With ωB97M-V//r2SCAN+rVV10, we obtain for the reaction Ru(tmm)(CO)3 → Ru(tmm)(CO)2* + CO (Ru(tmm)(CO)3 = tricarbonyl(trimethylenemethane)ruthenium) at a full inhibitor layer of tris(dimethylamino)(methyl)silane (bound by SiMe(NMe2)3 + H* → SiC5H15N2* + C2H7N; 1.4 per nm²), less one molecule per cell, on amorphous SiO<sub>2</sub> with 4.1 OH/nm² (1.45 nm² supercell) (remark: not checked against measurements; an unconfirmed saddle; one patch of a glass that a learned potential made; the slab has a lower form) a transition-state energy (relative to the separated reactants) of 0.84 eV, an activation barrier (from the adsorbed state) of 1.69 eV and a shift of the transition-state energy by the inhibitor (inhibited less uninhibited surface, each at its best site) of 0.00 eV.
With optB88-vdW//r2SCAN+rVV10, we obtain for the reaction Ru(EtCp)(dmpd) → C14H19Ru* + H* (by C-H scission; Ru(EtCp)(dmpd) = (2,4-dimethylpentadienyl)(ethylcyclopentadienyl)ruthenium) at a full inhibitor layer of trimethoxy(propyl)silane (bound by Si(nPr)(OMe)3 → SiC6H15O3* + ½ H2; 1.9 per nm²), less one molecule per cell, on bare Ru(0001) (1.57 nm² cell) (remark: not checked against measurements) a transition-state energy (relative to the separated reactants) of -0.94 eV, an activation barrier (from the adsorbed state) of 0.25 eV, a shift of the transition-state energy by the inhibitor (inhibited less uninhibited surface, each at its best site) of 0.11 eV and a reaction energy (from the separated reactants to the adsorbed products) of -1.57 eV.
With rev-vdW-DF2 on r2SCAN+rVV10 geometries, we obtain for the reaction Si-O + NH3 → Si-NH2 + H-O of one molecule with one Si-O bond in B- and P-doped silica glass with B:P:Si = 3:2:14 (simulated as Si<sub>28</sub>B<sub>6</sub>P<sub>4</sub>O<sub>75</sub>) (minimum encountered when sampling such bonds) (remark: barely checked against measurements; the glass is a bond-switching model; probably about 0.2 eV too low, to judge by coupled cluster on molecules) a transition-state energy (relative to the free gas and the empty glass) of 0.08 eV.
Calculations on the reaction [CH3O3S]* + MoCl5 → Cl* + [CH3O3S]MoCl4* at a full inhibitor layer of methanesulfonic acid (bound by MeSO3H → CH3SO3* + ½ H2; 6.1 per nm²), less one molecule per cell, on clean W(110) (1.48 nm² supercell) with r2SCAN+rVV10 (remark: not checked against measurements; the reference layer relaxed to a lower form) yield a transition-state energy (relative to the separated reactants) of -0.18 eV, an activation barrier (from the adsorbed state) of 2.18 eV and a reaction energy (from the separated reactants to the adsorbed products) of -0.69 eV.
Calculations on the reaction Si-O + H2O → Si-OH + H-O of one molecule with one Si-O bond in phosphosilicate glass with one P to eight Si (modelled as Si32P4O74) (at one 1.62 Å bond picked as typical, with the attacked Si bonded to 4 O, and the leaving O to 2 Si at an angle of 148° to the bond) with PBE0-D3(BJ) on r2SCAN+rVV10 geometries (remark: barely checked against measurements; the glass is a bond-switching model; probably about 0.2 eV too low, to judge by coupled cluster on molecules) yield a transition-state energy (relative to the free gas and the empty glass) of 1.58 eV and an activation barrier (from the molecule's lowest state beside the bond) of 1.70 eV.
With r2SCAN+rVV10, we obtain for the reaction O-H* + HfCp(NMe2)3 → O-Hf(C5H5)(NMe2)2* + HNMe2 (HfCp(NMe2)3 = (cyclopentadienyl)tris(dimethylamido)hafnium) at a full inhibitor layer of bis(dimethylamino)dimethylsilane (bound by SiMe2(NMe2)2 + H* → SiC4H12N* + C2H7N; 1.7 per nm²), less one molecule per cell, on amorphous HfO2 with 6.7 OH per nm² (1.19 nm² cell) (remark: not checked against measurements; from a constrained structure, not a true saddle; one patch of a glass that a learned potential made) a transition-state energy (relative to the separated reactants) of -0.91 eV, an activation barrier (from the adsorbed state) of 0.52 eV and a shift of the transition-state energy by the inhibitor (inhibited less uninhibited surface, each at its best site) of 0.82 eV.
Calculations on the reaction Ru(tmm)(CO)3 → Ru(tmm)(CO)3* (between the inhibitors; Ru(tmm)(CO)3 = tricarbonyl(trimethylenemethane)ruthenium) at a full inhibitor layer of ethanol (bound by EtOH → C2H5O* + ½ H2; 5.9 per nm²), less one molecule per cell, on clean Mo(110) (1.54 nm² supercell) with r2SCAN+rVV10 (remark: not checked against measurements; a lower path may exist; the inhibitors move aside, over an unknown barrier; the reference layer relaxed to a lower form; the top may be a constrained point on the way into the layer) yield a transition-state energy (relative to the separated reactants) of 0.99 eV and an activation barrier (from the adsorbed state) of 1.35 eV.
Calculations on the reaction [C4H8O]* + Ru(PhEt)(Et-chd) → [C4H8O]Ru(PhEt)* + Et-chd (Ru(PhEt)(Et-chd) = (1-ethyl-1,4-cyclohexadiene)(ethylbenzene)ruthenium) at a full inhibitor layer of butanal (bound by butanal → C4H8O*; 0.9 per nm²) on NH<sub>2</sub>/NH-terminated amorphous Si<sub>3</sub>N<sub>4</sub> (4.3 NH<sub>2</sub>/nm², 4.3 NH/nm²) (1.16 nm² supercell) with r2SCAN+rVV10 (remark: not checked against measurements; a spectator ligand has slipped on or left its metal; from a constrained structure, not a true saddle; its edge-sharing tetrahedra may be unusually reactive; one patch of a glass that a learned potential made; the constraint may raise the top; the slab has a lower form) yield a transition-state energy (relative to the separated reactants) of 2.70 eV and an activation barrier (from the adsorbed state) of 3.75 eV.
Calculations on the reaction Si-CH3 + HF → Si-F + CH4 of one molecule with one Si-CH3 bond in porous low-k organosilicate glass (SiCOH) with two methyl groups per three Si atoms (simulated as Si<sub>27</sub>C<sub>18</sub>O<sub>45</sub>H<sub>54</sub>) (one representative site, d(Si–C) = 1.84 Å, attacked Si bound to 3 O + 1 C, leaving C to 3 H + 1 Si, ∠Si–C–X = 111°, 111°, 111°) with PBE0-D3(BJ) on r2SCAN+rVV10 geometries (remark: barely checked against measurements; the glass is a bond-switching model; probably about 0.2 eV too low, to judge by coupled cluster on molecules) yield a transition-state energy (relative to the free gas and the empty glass) of 1.61 eV and an activation barrier (from the molecule's lowest state beside the bond) of 1.77 eV.
With ωB97M-V//r2SCAN+rVV10, we obtain for the reaction O-H* + Ru(tmm)(CO)3 → O-Ru(CO)3(tmm·H)* (Ru(tmm)(CO)3 = tricarbonyl(trimethylenemethane)ruthenium) at a full inhibitor layer of ethanol (bound by EtOH + OH* → C2H5O* + H2O; 5.4 per nm²), less one molecule per cell, on amorphous Al2O3 with 7.2 OH per nm² (1.11 nm² cell) (remark: not checked against measurements; one patch of a glass that a learned potential made; the slab has a lower form) a transition-state energy (relative to the separated reactants) of 2.44 eV, an activation barrier (from the adsorbed state) of 3.23 eV, a shift of the transition-state energy by the inhibitor (inhibited less uninhibited surface, each at its best site) of 1.80 eV and a reaction energy (from the separated reactants to the adsorbed products) of 1.55 eV.
Calculations on the reaction RuO4 → RuO3* + O* at a full inhibitor layer of 1,2,4-triazole (bound by triazole → C2H2N3* + ½ H2; 5.4 per nm²) on clean Cu(111) (1.48 nm² supercell) with rev-vdW-DF2//r2SCAN+rVV10 (remark: not checked against measurements; the inhibitors move aside, over an unknown barrier; the top may be a constrained point on the way into the layer) yield a transition-state energy (relative to the separated reactants) of 0.03 eV and a shift of the transition-state energy by the inhibitor (inhibited less uninhibited surface, each at its best site) of 1.83 eV.
With ωB97M-V//r2SCAN+rVV10, we obtain for the reaction [C4H10O3P]H* + Ru(EtCp)2 → [C4H10O3P]Ru(EtCp)* + EtCpH (Ru(EtCp)2 = bis(ethylcyclopentadienyl)ruthenium) at a full inhibitor layer of butylphosphonic acid (bound by BuPO3H2 + OH* → PC4H10O3* + H2O; 4.5 per nm²), less one molecule per cell, on hydroxylated (-111) surface of monoclinic ZrO<sub>2</sub>, with 4.5 bridging OH groups per nm² (1.33 nm² supercell) (remark: not checked against measurements; from a constrained structure, not a true saddle; the reference layer relaxed to a lower form) a transition-state energy (relative to the separated reactants) of 2.29 eV and an activation barrier (from the adsorbed state) of 3.42 eV.
With ωB97M-V//r2SCAN+rVV10, we obtain for the reaction Ru(tmm)(CO)3 → Ru(tmm)(CO)2* + CO (Ru(tmm)(CO)3 = tricarbonyl(trimethylenemethane)ruthenium) at a full inhibitor layer of acetic acid (bound by AcOH + OH* → C2H3O2* + H2O; 3.9 per nm²) on amorphous Ta2O5 with 4.7 OH per nm² (1.27 nm² cell) (remark: not checked against measurements; an unconfirmed saddle; one patch of a glass that a learned potential made; the reference layer relaxed to a lower form; the slab has a lower form) a transition-state energy (relative to the separated reactants) of 0.60 eV, an activation barrier (from the adsorbed state) of 1.53 eV and a shift of the transition-state energy by the inhibitor (inhibited less uninhibited surface, each at its best site) of -0.04 eV.